First-principles data

compound & space group & case & functional & remark & result \\
\hline
NaO3 & Imm2 & (010) surface, 8.1 Å film & vdW-DF & - & N(E) within ~0.2 eV of EF 0.369 states/eV per atom \\
Nb3W3Mo2 & Immm & - & HSE06 hybrid DFT & - & N(E) within ~0.2 eV of EF 0.402 states/eV per atom \\
yttrium gold aluminum germanide Y3AuAl3Ge2 & P-62m, No. 189 & - & BEEF-vdW & - & N(E) within ~0.2 eV of EF 0.491 states/eV per atom \\
hafnium carbide Hf4C3 & R-3m, No. 166 & - & rVV10 & - & N(E) within ~0.2 eV of EF 0.385 states/eV per atom \\
Zr-Mo-Ag compound Zr6MoAg & C2/m, No. 12 & (1 0 0) face, film 11.6 angstroms in thickness & DFT-LDA & - & N(E) within ~0.2 eV of EF 1.092 states/eV per atom \\
tantalum niobium carbide Ta2NbC3 & P-3m1, No. 164 & (10-10) face, film 5.4 angstroms in thickness & DFT (PBEsol) & - & N(E) within ~0.2 eV of EF 0.407 states/eV per atom \\
V-Rh compound V2Rh3 & Immm, No. 71 & (0 0 1) face, film 13.7 angstroms in thickness & DFT (PBEsol) & - & N(E) within ~0.2 eV of EF 1.113 states/eV per atom \\
MnHfSb2 & P-3m1 & (10-10) surface, 3.4 Å film & BLYP & - & N(E) within ~0.2 eV of EF 0.733 states/eV per atom; spin polarization near the Fermi level -3.40 %; largest on-site spin moment 3.602 μ_B \\
CaYZn4 & Immm & - & DFT-LDA & - & N(E) within ~0.2 eV of EF 0.598 states/eV per atom \\
Zr-Sn compound Zr2Sn & Pnma, No. 62 & (0 0 1) face, film 13.7 angstroms in thickness & HSE06 hybrid DFT & - & N(E) within ~0.2 eV of EF 0.601 states/eV per atom \\
Y2PtGa2 & C2/m & (010) surface, 8.5 Å film & vdW-DF3-opt2 & doubtful: the cells may differ in a second way, such as a distortion that only some of them made, so their differences needn't come from the stated change & N(E) within ~0.2 eV of EF 0.666 states/eV per atom \\
niobium iridium silicide Nb2IrSi2 & P4/mbm, No. 127 & - & DFT (PBEsol) & - & N(E) within ~0.2 eV of EF 0.835 states/eV per atom; Hill-averaged shear modulus GH 90.13 GPa; Hill-averaged Young's modulus 238.1 GPa; second-order elastic constant C11 400.6 GPa; second-order elastic constant C12 149.2 GPa; second-order elastic constant C13 194.8 GPa \\
Mg-Bi compound MgBi2 & C2/m, No. 12 & (0 0 1) face, film 8.6 angstroms in thickness & vdW-DF3-opt2 & doubtful & N(E) within ~0.2 eV of EF 0.459 states/eV per atom \\
Fe-Ni compound Fe4Ni5 & - & (100)-cut slab, ≈11-Å-thick layer, film plane {110} in the underlying cubic frame, outermost Fe exchanged for Co & HSE06 hybrid DFT & - & N(E) within ~0.2 eV of EF 0.210 states/eV per atom; spin polarization near the Fermi level -8.68 %; largest on-site spin moment 3.347 μ_B \\
LuNi & Pnma & (010) surface, 6.0 Å film & r2SCAN meta-GGA & - & N(E) within ~0.2 eV of EF 0.539 states/eV per atom \\
MoAs2 & C2/m & (010) surface, 8.2 Å film & DFT-LDA & - & N(E) within ~0.2 eV of EF 0.606 states/eV per atom \\
PtSe4 & P21/c & sheet, 2 layers & rVV10 & - & N(E) within ~0.2 eV of EF 0.365 states/eV per atom \\
platinum nickel silicide PtNi2Si3 & R3m, No. 160 & - & MS0 & - & N(E) within ~0.2 eV of EF 0.406 states/eV per atom \\
Pd-Au compound Pd5Au & C2/m, No. 12 & (0 1 0) face, film 8.3 angstroms in thickness & optB88-vdW & doubtful & N(E) within ~0.2 eV of EF 1.972 states/eV per atom \\
Sc-Pd-In compound ScPd2In2 & P-3m1, No. 164 & (0001) face, film 5.5 angstroms in thickness & HSE06 hybrid DFT & doubtful & N(E) within ~0.2 eV of EF 0.338 states/eV per atom \\
Sc4PtNi2Au & R-3m & - & HSE06 hybrid DFT & - & N(E) within ~0.2 eV of EF 0.494 states/eV per atom \\
Ti2TaGe6 & C222 & - & DFT (PBEsol) & - & N(E) within ~0.2 eV of EF 0.331 states/eV per atom; Hill-averaged shear modulus GH 106.3 GPa; Hill-averaged Young's modulus 255.0 GPa; Poisson's ratio νH in the Hill approximation 0.199; speed of sound (longitudinal, polycrystalline) 5.788 km s⁻¹; vt (polycrystal) 3.548 km s⁻¹ \\
Ag-In-Sn compound Ag3InSn2 & Cmcm, No. 63 & (0 1 0) face, film 12.8 angstroms in thickness & DFT (PBEsol) & doubtful & N(E) within ~0.2 eV of EF 0.352 states/eV per atom \\
Ti-Ru compound Ti3Ru & Immm, No. 71 & (0 1 0) face, film 4.4 angstroms in thickness & HSEsol & - & N(E) within ~0.2 eV of EF 1.049 states/eV per atom \\